Simulation summary

At the DFT-r2SCAN level, orthorhombic CoGdC2 in Amm2 shows a field gradient Vzz (Gd) of -6.26 ×10²¹ V/m², a field gradient's asymmetry (Gd) of 0.60, a quadrupole coupling size (Gd) of 192 MHz, a highest NQR line (Gd) of 102 MHz, a field gradient Vzz (Co) of 9.16 ×10²¹ V/m² and a field gradient's asymmetry (Co) of 0.24.
At the r2SCAN+rVV10 level, monoclinic CePb2K3Se6 in C2/m shows a field gradient Vzz (Pb) of 0.29 ×10²¹ V/m² and a field gradient's asymmetry (Pb) of 0.43.
At the DFT-r2SCAN level, Au5In2Ge2 in C2/m shows a field gradient Vzz (In) of -5.61 ×10²¹ V/m², a field gradient's asymmetry (In) of 0.00, a quadrupole coupling size (In) of 105 MHz, a highest NQR line (In) of 17.5 MHz, a field gradient Vzz (Ge) of -1.68 ×10²¹ V/m² and a field gradient's asymmetry (Ge) of 0.82.
At the DFT-r2SCAN level, orthorhombic PdNi2Si in Cmcm shows a field gradient Vzz (Ni) of -1.88 ×10²¹ V/m², a field gradient's asymmetry (Ni) of 0.04, a quadrupole coupling size (Ni) of 7.36 MHz, a highest NQR line (Ni) of 3.68 MHz, a field gradient Vzz (Pd) of -2.52 ×10²¹ V/m² and a field gradient's asymmetry (Pd) of 0.13.